With r2SCAN, we obtain for a (111) slab of calcium fluoride (roughly 9 Å in thickness, outermost F sites occupied by Cl) an electron affinity (EA) of 2.86 eV.

Calculations on Na substituting for Ag (Na(Ag)) in silver subfluoride (Ag2F) (5.56% Na doping) with PBE (remark: doubtful: the k-mesh, or the interpolation on it, may be too coarse) yield an electronic DOS in a window of about ±0.4 eV centered on the Fermi energy of 0.122 states/eV per atom.

With PBEsol, we obtain for rhombohedral TaGe2Sb (R3m, No. 160) a volume of 20.2 Å³ per atom.

With PBEsol, we obtain for the (1 1 1) face of fcc palladium (15.9-Å-thick slab) a vacuum work function of 5.36 eV. In experiments on the (111) surface of Pd (Fm-3m), the work function is 5.16 eV (single crystal, (111) face).